Calculated properties

monoclinic NaYPO4F [C2/m, monoclinic], Vac_O defect, on the 4i (0.24, 0, 0.99) site
functional: r2SCAN with HSE06 band edges
zero-phonon energy for electron capture at a centre of charge +2: 4.02 eV
Franck–Condon shift for electron capture at charge +2: 3.40 eV
mean phonon energy Eph for capture of an electron by the +2 charge state: 19 meV
lower bound to the Huang-Rhys S factor for electron capture at a centre in charge state +2: 175.4
classical barrier for electron capture by multiphonon emission at a center of charge +2: 0.03 eV

orthorhombic CrZrSi [Pnma, orthorhombic], (101) surface, ZrSi termination above Zr
functional: r2SCAN
work function Φ: 3.60 eV

2H-WSe2 [P6_3/mmc, hexagonal], (O_Se–Ta_W) defect complex
functional: HSE06
magnetic moment (q = 0): 1 μ_B
magnetic moment (q = -1): 0 μ_B

C9H5N3 [P21/c], Si on N's site, site 4e at 0.38 0.04 0.66, in equilibrium with the phases into which the crystal would decompose
functional: r2SCAN+rVV10 with HSE06 band edges
defect formation energy at the valence band maximum (q = +2): 4.36 eV
defect formation energy at the valence band maximum (q = +1): 3.79 eV
defect formation energy at the valence band maximum (q = 0): 4.56 eV
defect formation energy at the valence band maximum (q = -1): 7.76 eV

wurtzite AlSb, Sb_i defect
functional: r2SCAN+rVV10 with HSE06 band edges
free-to-bound emission linewidth at 300 K (hole capture in charge state -1): 0.22 eV

triclinic SnTiCa2Si2O10 [P-1, triclinic], La_Ca defect
functional: r2SCAN with HSE06 band edges
remark: further charges may be stable
free-to-bound emission linewidth at 300 K (hole capture in charge state 0): 0.71 eV

tetragonal Cr4YC4 [I4/m, tetragonal], (110) surface, a half-occupied layer of Y termination above C
functional: r2SCAN
work function Φ: 1.99 eV

tetragonal IrBa2O4 [I4/mmm, tetragonal], (001) surface, O termination above Ba
functional: r2SCAN
tensile surface stress τ averaged over in-plane directions: 2.0 N/m

Pd3Te4 [C2/m], (100) surface, ending in Pd over Te
functional: r2SCAN
outward displacement of the outermost Pd atoms relative to the slab centre: -2.59 Å

W(S0.936O0.064)2 [R3m, rhombohedral], random substitutional alloy
functional: r2SCAN+rVV10
E_form: -0.97 eV atom⁻¹

orthorhombic Al2SrSiO3N2 [P2_12_12_1, orthorhombic], (010) surface, Sr termination above N (out of AlN), Al (out of AlN) and O, from the bulk band edges
functional: HSE06
ionisation energy: 6.62 eV

tetragonal Sn2AuPtBa [P4/nmm, tetragonal], (101) surface, 2 Ba termination above AuSn and, on the other side, AuSn termination above PtSn
functional: r2SCAN
mean surface energy γ: 0.84 J/m^2
directionally averaged mean tensile surface stress f: 1.1 N/m